Q: What does r2SCAN give for Pd vacancy in Pd2Si [P-62m] (remark: not checked against measurements; the crystal distorts easily, so it may depend on the cell)?
A: The migration volume along c is 4.0 Å^3.